Computed values

Within N12, YbNi₂Si₂ (ytterbium nickel silicide) (space group I4/mmm, tetragonal) is found to have an electronic DOS in a window of about ±0.2 eV centered on the Fermi energy of 0.595 states/eV per atom.

Within PET-OMAD-S (machine-learned potential), Ga₄N₃P (space group Cm, monoclinic) is found to have an arithmetic mean of the Voigt and Reuss shear moduli of 66.95 GPa, a VRH-averaged elastic modulus E of 172.9 GPa, a polycrystalline Poisson's ratio ν (Hill average) of 0.291, a calculated Vickers hardness (empirical relation) of 10.11 GPa, a polycrystalline longitudinal elastic wave velocity vl of 6.446 km/s and a shear sound speed (polycrystalline) of 3.499 km/s.